First-principles data

- CaCoRuB2 (I-4m2): r²SCAN mean Bader basin volume (Ca) 13.7 Å³, mean Bader basin volume (Co) 13.1 Å³, mean Bader basin volume (Ru) 18.3 Å³, mean Bader basin volume (B) 12.5 Å³
- Ca5IrAu2 (Pbam): r²SCAN mean Bader basin volume (Ca) 15.7 Å³, mean Bader basin volume (Ir) 47.4 Å³, mean Bader basin volume (Au) 44.2 Å³
- Cr4OF11 (P1): r2SCAN+U mean Bader basin volume (Cr) 7.3 Å³, mean Bader basin volume (O) 13.2 Å³, mean Bader basin volume (F) 12.8 Å³
- ScZr6In (P4/mmm): r²SCAN mean Bader basin volume (Sc) 13.4 Å³, mean Bader basin volume (Zr) 23.5 Å³, mean Bader basin volume (In) 29.1 Å³
- Sr2AgIn8 (P4/mmm): r²SCAN mean Bader basin volume (Sr) 19.2 Å³, mean Bader basin volume (Ag) 22.4 Å³, mean Bader basin volume (In) 29.5 Å³
- ScPd4Zn3 (R-3m): r²SCAN mean Bader basin volume (Sc) 9.8 Å³, mean Bader basin volume (Pd) 18.2 Å³, mean Bader basin volume (Zn) 12.0 Å³
- ScWCr4 (F-43m): r²SCAN mean Bader basin volume (Sc) 9.6 Å³, mean Bader basin volume (W) 20.1 Å³, mean Bader basin volume (Cr) 13.0 Å³
- BaCuZnGe2 (I-4m2): r²SCAN mean Bader basin volume (Ba) 24.8 Å³, mean Bader basin volume (Cu) 16.4 Å³, mean Bader basin volume (Zn) 16.1 Å³, mean Bader basin volume (Ge) 23.1 Å³
- Sr2LaAl9 (R-3m): r²SCAN mean Bader basin volume (Sr) 19.3 Å³, mean Bader basin volume (La) 24.3 Å³, mean Bader basin volume (Al) 21.8 Å³
- SrCoIrGe2 (I-4m2): r²SCAN mean Bader basin volume (Sr) 17.6 Å³, mean Bader basin volume (Co) 14.1 Å³, mean Bader basin volume (Ir) 22.5 Å³, mean Bader basin volume (Ge) 18.9 Å³
- InSbTe2 (R3m): r2SCAN+rVV10 mean Bader basin volume (In) 29.9 Å³, mean Bader basin volume (Sb) 25.7 Å³, mean Bader basin volume (Te) 37.6 Å³
- La2AuScTe5 (Cmc21): r2SCAN+rVV10 mean Bader basin volume (La) 23.3 Å³, mean Bader basin volume (Au) 25.1 Å³, mean Bader basin volume (Sc) 11.9 Å³, mean Bader basin volume (Te) 36.9 Å³
- YMgPdAu (F-43m): r²SCAN mean Bader basin volume (Y) 14.5 Å³, mean Bader basin volume (Mg) 6.5 Å³, mean Bader basin volume (Pd) 27.3 Å³, mean Bader basin volume (Au) 30.7 Å³
- YRh8P2 (C2/m): r²SCAN mean Bader basin volume (Y) 14.1 Å³, mean Bader basin volume (Rh) 15.4 Å³, mean Bader basin volume (P) 12.3 Å³
- Cs3Tl3PbI8 (R-3m): r2SCAN+rVV10 mean Bader basin volume (Cs) 40.9 Å³, mean Bader basin volume (Tl) 34.6 Å³, mean Bader basin volume (Pb) 27.4 Å³, mean Bader basin volume (I) 55.0 Å³
- V2O3F (Cmcm): r2SCAN+U mean Bader basin volume (V) 7.5 Å³, mean Bader basin volume (O) 12.6 Å³, mean Bader basin volume (F) 12.1 Å³
- PbHfGeO5 (C2/c): r²SCAN mean Bader basin volume (Pb) 21.5 Å³, mean Bader basin volume (Hf) 9.9 Å³, mean Bader basin volume (Ge) 7.9 Å³, mean Bader basin volume (O) 14.9 Å³
- Ag2Hg2US6 (C2/m): r2SCAN+rVV10 mean Bader basin volume (Ag) 18.5 Å³, mean Bader basin volume (Hg) 22.6 Å³, mean Bader basin volume (U) 17.5 Å³, mean Bader basin volume (S) 25.4 Å³
- Ac2Al3Si (Pmm2): r²SCAN mean Bader basin volume (Ac) 28.4 Å³, mean Bader basin volume (Al) 21.9 Å³, mean Bader basin volume (Si) 34.3 Å³
- Y2RuGeSi (C2/m): r²SCAN mean Bader basin volume (Y) 16.4 Å³, mean Bader basin volume (Ru) 22.2 Å³, mean Bader basin volume (Ge) 19.4 Å³, mean Bader basin volume (Si) 27.1 Å³
- Ba2NF (P-3m1): r²SCAN mean Bader basin volume (Ba) 26.9 Å³, mean Bader basin volume (N) 18.5 Å³, mean Bader basin volume (F) 16.6 Å³
- Y3ScC2Se2 (P3m1): r²SCAN mean Bader basin volume (Y) 14.4 Å³, mean Bader basin volume (Sc) 10.7 Å³, mean Bader basin volume (C) 21.0 Å³, mean Bader basin volume (Se) 29.4 Å³
- K3Y3HfSe8 (R-3m): r2SCAN+rVV10 mean Bader basin volume (K) 21.7 Å³, mean Bader basin volume (Y) 15.1 Å³, mean Bader basin volume (Hf) 13.5 Å³, mean Bader basin volume (Se) 38.5 Å³
- Y5NiRh4 (P4/mmm): r²SCAN mean Bader basin volume (Y) 14.7 Å³, mean Bader basin volume (Ni) 22.5 Å³, mean Bader basin volume (Rh) 25.4 Å³
- TaNb14Ir (Cmmm): r²SCAN mean Bader basin volume (Ta) 18.1 Å³, mean Bader basin volume (Nb) 17.2 Å³, mean Bader basin volume (Ir) 23.4 Å³
- arsenopyrite-type FeAsTe: r²SCAN mean Bader basin volume (Fe) 11.3 Å³, mean Bader basin volume (As) 18.6 Å³, mean Bader basin volume (Te) 23.8 Å³
- Ca6RhPt (Amm2): r2SCAN+rVV10 mean Bader basin volume (Ca) 21.5 Å³, mean Bader basin volume (Rh) 55.4 Å³, mean Bader basin volume (Pt) 54.4 Å³
- AgPd2Te4 (Fd-3m): r2SCAN+rVV10 mean Bader basin volume (Ag) 25.3 Å³, mean Bader basin volume (Pd) 18.1 Å³, mean Bader basin volume (Te) 30.9 Å³
- Rb2BeTe2 (Ibam): r2SCAN+rVV10 mean Bader basin volume (Rb) 30.8 Å³, mean Bader basin volume (Be) 3.4 Å³, mean Bader basin volume (Te) 55.9 Å³
- Tl3La2ScS6 (C2/m): r2SCAN+rVV10 mean Bader basin volume (Tl) 30.3 Å³, mean Bader basin volume (La) 21.1 Å³, mean Bader basin volume (Sc) 10.6 Å³, mean Bader basin volume (S) 29.6 Å³
- La2RuCu3Ga4 (P-4m2): r²SCAN mean Bader basin volume (La) 21.7 Å³, mean Bader basin volume (Ru) 20.9 Å³, mean Bader basin volume (Cu) 16.6 Å³, mean Bader basin volume (Ga) 17.4 Å³
- CaVSi2O6 (C2/c): r2SCAN+U mean Bader basin volume (Ca) 11.7 Å³, mean Bader basin volume (V) 9.8 Å³, mean Bader basin volume (Si) 2.8 Å³, mean Bader basin volume (O) 14.3 Å³